Computed values

* GaSb (gallium antimonide) (space group F-43m), recoiling Ga atom, bonded to 4 Sb, 144-atom cell at 0 K, kicked about 3° off [100], 53° from pointing at a bonded neighbour, on a line that passes 2.0 Å from the Sb atom 4.7 Å ahead, one trajectory after a recoil of 13.1 eV: r2SCAN molecular dynamics PE at 59.17 fs, referenced to the perfect lattice 4.46 eV, PE at 89.15 fs, referenced to the perfect lattice 8.20 eV, PE at 132.81 fs, referenced to the perfect lattice 8.74 eV, PE at 198.34 fs, referenced to the perfect lattice 10.69 eV, PE at 295.84 fs, referenced to the perfect lattice 9.95 eV, PE at 438.34 fs, referenced to the perfect lattice 8.11 eV
* In-As bond breaking by HBr(aq) in InAs modeled as an In(OH)2(H2O)-AsH2 cluster, 3 further explicit waters, etchant at 1 mol/L, its parts already together, a path on which the metal first binds the new group: ωB97M-V/C-PCM//B3LYP-D4 (remark: this method missed its lab check; includes the metal's uptake of water; the metal may hold too few waters) Gibbs free energy of the first transition state (In-Br bond formation) relative to the separated reactants at 25 °C -66.3 kJ/mol, Gibbs energy of the 2nd intermediate with respect to the infinitely separated reactants at 25 °C (bond retained, new group other than water coordinated to the metal) -35.5 kJ/mol, ΔG(separated reactants → product complex) at 25 °C -39.3 kJ/mol
* Rh (rhodium) (space group Fm-3m), kink in the step along [1-10] on the (110) surface, unreconstructed, from the vicinal (15 17 -3) surface with kinks 8.0 Å apart and terraces 10.1 Å wide, for the Rh atom with 10 neighbours within 3.20 Å: GGA-PBEsol outward relaxation perpendicular to the vicinal surface relative to the bulk-terminated position 0.01 Å, mean bond-length relaxation (d − d_bulk)/d_bulk -0.6 %, ε_d − E_F (occupied states only) -2.79 eV
* β-Si3N4(0001) with 6.0 OH and 6.0 NH per nm², ordered monolayer of the silanetriol C11H24O3Si (O-H* + R-Si(OH)3 → O-Si(OH)2R* + H2O, R = undec-10-enyl), 4 molecules per nm², 2 per cell: optB88-vdW on rev-vdW-DF2 geometries (remark: not checked against measurements; the silanes aren't cross-linked; the uncoated surface has a lower, rebuilt form) grafting energy per molecule from the vapour onto the ungrafted surface (favourable when negative) -1.44 eV
* amorphous In-Ga-Zn oxide (In:Ga:Zn = 2:3:1), Zn atom (bonded to 4 O; 3.25 Å from the defect) at interstitial H (charge -1; as a hydroxyl; nearest metals Ga at 2.1 Å, Ga at 2.3 Å, In at 2.4 Å, Zn at 2.7 Å and Zn at 3.2 Å): HSE06 on r2SCAN geometries (remark: such values missed their lab check; a learned potential made the glass; the structure isn't a minimum in HSE06; metals trap two of the electrons, and in HSE06 such forms are almost never as stable as charge +1) ⁶⁷Zn C_Q 18.3 MHz
* alpha-alumina (space group R-3c), Zn(Al)-N(O) associate, charge +1, spin 1/2, about C1 symmetry, nucleus: N with 1 O at 1.42 Å, 2 Al at 1.94 to 2.03 Å and 1 Zn at 2.22 Å, part of the defect and with the most spin: HSE (remark: this charge is never the stable one) ¹⁴N isotropic hyperfine coupling constant 29.7 MHz, ¹⁴N anisotropic hyperfine constant b (A∥ = a + 2b) 38.7 MHz, ¹⁴N nuclear quadrupole coupling constant -7.49 MHz, asymmetry parameter η 0.56, spin-up minus spin-down electron count in the atom's Voronoi cell 0.717 electrons, s-orbital spin population in the atom's PAW sphere 0.020 electrons
* an As dangling bond (backed by one As, one Ga and one In) with added SH near the interface of Al2O3 on As-terminated In0.5Ga0.5As(001), 1.3 Å into the In0.5Ga0.5As from interface 2, the lower As-terminated (001) face of In0.5Ga0.5As against Al2O3: HSE (remark: one site in one model; shallow levels aren't counted; a lower structure may be missing; the passivant also bonds to other atoms; a nearby site is lower; a lower state of another sort isn't counted) sole stable charge state within the In0.5Ga0.5As band gap 0.00 e
* COOH on the hfac-covered Ir(211) surface (1.6 hfac nm⁻²), 1.82 nm² cell, hfac: hexafluoroacetylacetonate: rev-vdW-DF2 shortest O–Ir bond length between adsorbate and surface 2.11 Å, shortest C–Ir bond length between adsorbate and surface 1.99 Å, d_max(O-C) within the adsorbate 1.33 Å, r(O–H) within the adsorbate 0.98 Å
* 4H-SiC(0001) with 1 ML H (one per top Si), reaction Si-H* + WF6 → Si-WF5* + HF (ligand exchange on a hydrogen-ended surface), 0.98 nm² cell: r2SCAN+rVV10 (remark: on the hexagonally stacked one of this polytype's two terraces) zero-point energy correction to the activation barrier from the adsorbed state -0.03 eV, zero-point correction to E_TS − E(separated reactants) -0.02 eV, zero-point energy correction to the adsorption energy before reaction 0.01 eV, change in zero-point energy from isolated reactants to isolated products -0.03 eV
* TaC (tantalum carbide) (space group Fm-3m), dissolved La, rich limits set by the pure elements or spontaneous vacancies, ignoring other compounds: r²SCAN (remark: this method missed its lab check) Q (V_Ta mechanism, equilibrium, Ta-rich, from the most stable site) 7.48 eV, C-rich equilibrium activation enthalpy of diffusion via V_Ta, with its most stable site as the zero of energy 6.85 eV
* amorphous In-Zn-O with In:Zn = 2:1, O atom (bonded to 3 In and 1 Zn; 2.86 Å from the defect) at an O vacancy (charge +2; the missing O was bonded to 2 In and 1 Zn; nearest metals Zn at 1.5 Å, In at 2.1 Å, Zn at 2.7 Å, In at 2.9 Å and Zn at 3.1 Å): HSE06 on r2SCAN geometries (remark: such values missed their lab check; a learned potential made the glass) electric quadrupole coupling constant C_Q of the O-17 nucleus 1.79 MHz
* amorphous HfO2 on amorphous Al2O3, O atom (bonded to 3 Al at 1.75 to 1.95 Å; 2.4 Å from the defect's centre; 4.5 Å into the amorphous Al2O3 from the other interface) at interstitial H (charge -1; 4.7 Å into the amorphous Al2O3 from the interface) in a stack: HSE (remark: one small model of the interface) ground-state intrinsic atomic orbital charge q_IAO of O -0.90 e
* first intermediate in the aqueous cleavage of the Zn-O bond of Zn(OH)(H2O)2-OGa(OH)2(H2O) (a cluster model of an oxide of In, Ga, Zn or Sn, such as IGZO or ITO) by HF2⁻, 3 further explicit waters, etchant at 1 mol/L, a path on which the metal first binds the new group; at this point: with the bond whole and a new group other than water on the metal: B3LYP-D4/C-PCM entering group–reaction centre–leaving group bond angle 174 degrees
* outward diffusion of nitrogen at the ferromagnetic Ni(111) surface, the most weakly bound atom of an adsorbed layer of 4.2 N atoms/nm² (2 per cell), with the others left on the surface, from its most stable site 2.15 to 4.3 Å deep to that up to 2.15 Å deep: RPBE on rescaled rev-vdW-DF2 geometries (remark: not checked against measurements) energy barrier for the entire pathway, neglecting zero-point vibrational energy 1.55 eV
* OH-terminated m-HfO2(-111) (terminal OH: 2.3 nm⁻², bridging OH: 2.3 nm⁻²), O atom (in C4H13N2OSn; bonded to H and Sn, and to Hf of the surface) of the adsorbed product of the step O-Sn(NMe2)3* + H2O → O-Sn(NMe2)2(OH)* + HNMe2 (earlier: Sn(NMe2)4 binds at O-H and loses NMe2 as HNMe2), coverage 0.76 per nm²: PBEsol ΔSCF on r2SCAN+rVV10 geometries (remark: not checked against measurements; the product may have lower forms) O 1s BE shift from O with 2 bonded H neighbors in H2O vapor -2.53 eV
* diffusion of Co along the (11-21)[1-100] symmetric tilt GB in hcp Ru: GGA-PBEsol (remark: the same calculation in r2SCAN missed its lab check) relative energy of substitutional Co, referenced to the most stable Co state there 0.00 eV, relative energy of the substitutional Co–vacancy pair on Ru sites, referenced to the most stable Co state there 2.05 eV
* bilayer of α-In2Se3-type In2S3 (fourfold side down) on α-In2Se3-type In2S3 (fourfold side up) with its upper layer shifted 5/12 of the cell's long diagonal from AcBbA AbBcA stacking, at -4% biaxial strain, sites lettered from the bottom, anions in capitals, AcBbA BcCaB is at 1/3: r2SCAN+rVV10 (remark: not checked against measurements; a layer's own planes slip at some shifts, so it may keep its form only by symmetry) total energy with respect to the AcBbA BcCaB configuration 6.81 meV per unit cell, interlayer distance between facing atomic planes 3.115 Å, electrostatic potential jump from the vacuum below to the vacuum above 16.5 mV
* the gas-phase dissociative ionization e⁻ + SbMe2(OiPr) → SbMe(OiPr)⁺ + CH3 + 2 e⁻: PBE0-D3(BJ)//ωB97X-D3(BJ) (remark: not checked against measurements) 0 K thermochemical limit for the reaction 9.48 eV
* SiO2/GaN (polar faces), Si atom (bonded to 3 O at 1.62 to 1.65 Å and 1 Si at 2.36 Å; 1.2 Å from the defect's centre; 5.0 Å into the amorphous SiO2 from the interface at the N face (000-1) of GaN) at an O vacancy (charge 0; 4.1 Å into the amorphous SiO2 from the interface at the N face (000-1) of GaN) in a stack: HSE06 ΔSCF (remark: atoms' shifts narrowly missed their lab check; one small model of the interface; the frozen core made Si's shifts 12% too large in test molecules) Si 2p XPS peak shift toward higher binding energy from the average position inside the amorphous SiO2 before the defect is introduced -0.89 eV
* rutile tin dioxide, V(O)-Zn(Sn) associate, charge +1, spin 1/2, about Cs symmetry, nucleus: Sn with 5 O at 1.95 to 2.04 Å, 3.93 Å from the atom with the most spin: r2SCAN on HSE06 geometries spin-up minus spin-down electron count in the atom's Voronoi cell 0.000 electrons
* α-cristobalite SiO2(101) with 4.9 single silanols per nm², band of the bend of OH bonded to Hf and Si (one mode per cell) at the reacting site before the step O-HfI3* + H → O-HfI2* + HI (earlier: HfI4 binds at O-H and loses I as HI), 1.6 nm² cell: GGA-PBEsol (remark: not checked against measurements) infrared intensity per cell for polarization perpendicular to the surface 100 km/mol
* decomposition of chemisorbed or physisorbed CHNC(CH3)NCH to surface-bound CHNC(CH3)NC and H on Al/Ru-terminated RuAl(110): r2SCAN+rVV10//rev-vdW-DF2 (remark: not checked against measurements; the slab's lower magnetic state isn't used) ΔE of reaction with adsorbates at infinite separation -0.69 eV
* F-terminated β-Ga2O3(010) (11.6 F/nm²), ligand transfer F* + SiH2Cl2 → Cl* + SiH2FCl, which hands Cl to a top Ga atom (originally bonded to 3 F and 2 O), 1.37 nm² cell: rev-vdW-DF2//r2SCAN+rVV10 (remark: not checked against measurements; the ligand ends on another atom; the surface is metastable, as it has a lower form) reaction energy from the most stable bound state found to the separated products 0.71 eV
* luzonite Ga3AlAs4 (space group P-43m), interstitial Pd, an ordered alloy, in the growth that favours it most, with chemical potentials relative to the elements of -0.75 eV for Pd: r2SCAN with HSE06 band edges (remark: a lower state may be missing; the defect may not keep this charge in a larger cell; not checked against measurements) charge-state +2 formation energy (E_F at the VB maximum) 2.17 eV, charge-state -1 formation energy (E_F at the VB maximum) 4.26 eV
* adsorbed atomic Cl on Al-terminated NiAl(100): r2SCAN+rVV10//rev-vdW-DF2 (remark: the same calculation in rev-vdW-DF2 missed its lab check on binding energies) ΔG of adsorption at 200 °C and a pressure of 10 Pa, harmonic adsorbate model -3.46 eV, ΔG of adsorption at 300 °C and a pressure of 10 Pa, harmonic adsorbate model -3.26 eV, ΔG of adsorption at 400 °C and a pressure of 10 Pa, harmonic adsorbate model -3.05 eV
* substitutional Bi on the W site in amorphous W39Si23N38, mean over sites: PBEsol on r2SCAN geometries (remark: not checked against measurements; a learned potential made the glass; some hops differ from the host atom's; only 2 sites gave a value; sites were chosen for an easy hop of the host's atom) attractive interaction energy with a neighbouring W vacancy (negative if repulsive) 1.66 eV, vacancy-hop activation energy relative to W self-diffusion (migration barrier difference minus binding energy) -1.49 eV
* non-crystalline In–Ga–Zn oxide with [In]:[Ga]:[Zn] = 4:1:1, In atom (bonded to 5 O; to 6 O without the defect; 2.85 Å from the defect) at an O vacancy with one H 2.6 Å away (charge -1; as H on metal; the missing O was bonded to 3 In and 1 Zn; the metals nearest to the vacant site are Ga at 1.7 Å, In at 1.7 Å, In at 2.5 Å, In at 2.9 Å and Zn at 3.2 Å): r²SCAN (remark: not checked against measurements; a learned potential made the glass; metals trap two of the electrons, and in HSE06 such forms are almost never as stable as charge +1; without the cell's charged background, about 0.2 eV higher per unit of positive charge; with the core hole its sign may differ) initial-state ΔBE(In 1s) vs. the In mean in the defect-free film 0.36 eV, defect-induced initial-state shift in the In 1s binding energy of the same atom 0.19 eV
* non-crystalline In–Ga–Zn oxide with [In]:[Ga]:[Zn] = 1:3:2, Zn atom (bonded to 4 O; 2.42 Å from the defect) at interstitial H (charge +1; as a hydroxyl; nearest metals Ga at 2.3 Å, Zn at 2.4 Å, Zn at 2.5 Å, Zn at 2.7 Å and Ga at 2.9 Å): LAK on r2SCAN geometries (remark: such values missed their lab check; a learned potential made the glass; includes a lasting rearrangement of the glass) ⁶⁷Zn C_Q 15.7 MHz
* gaseous AlCl(NMe2), name: chloro(dimethylamido)aluminium: binary-encounter-Bethe (BEB) theory on G0W0 levels//ωB97X-D3(BJ) (remark: not checked against measurements) Maxwell-averaged electron ionisation rate coefficient ⟨σv⟩ at T_e = 2 eV 5.9e-16 m³/s, Maxwell-averaged electron ionisation rate coefficient ⟨σv⟩ at T_e = 3 eV 4.1e-15 m³/s, Maxwell-averaged electron ionisation rate coefficient ⟨σv⟩ at T_e = 5 eV 2.4e-14 m³/s, Maxwell-averaged electron ionisation rate coefficient ⟨σv⟩ at T_e = 10 eV 1.1e-13 m³/s
* bare monoclinic ZrO2(-111), surface Zr atom (bonded to 7 O, and to O of the adsorbate; 1.4 Å below the adsorbate-free surface's top heavy atom) beside reacted SiMe3(OMe) (split into C3H9Si (on O) and CH3O (on Zr)), coverage 0.75 per nm²: HSE06 ΔSCF on r2SCAN+rVV10 geometries (remark: its lab check passed, but had no case like this; other products may be lower; less sure for a transition metal in a compound) Zr 3d5/2 binding energy shift relative to the substrate peak -0.31 eV
* an adlayer of ZrCp on Al-terminated D023-ZrAl3(110), 2.45 nm² cell: rev-vdW-DF2 (remark: at best metastable in rev-vdW-DF2; a forced packing, past saturation) surface work function at 4.5 adsorbates/nm² 3.39 eV, mean Bader charge per adsorbate at 4.5 per nm² 0.38 e
* amorphous SiBCN with 8% H (modelled as Si28B24N54C8H10), reaction B-N + HBr → B-Br + H-N of one molecule with one B-N bond, at one 1.44 Å bond picked as typical, with the attacked B bonded to 2 N and 1 C, and the leaving N to 2 B and 1 Si at angles of 98° and 129° to the bond: r2SCAN+rVV10 (remark: this method missed its lab check on reaction energies; the glass is a bond-switching model; this glass's gap and easiest reactions may be those of defects; the attacked bond doesn't fully break) change in Gibbs free energy on reaction at 1 bar per gaseous species and 25 °C 1.18 eV, change in Gibbs free energy on reaction at 1 bar per gaseous species and 400 °C 1.83 eV, change in Gibbs free energy on reaction at 1 bar per gaseous species and 900 °C 2.67 eV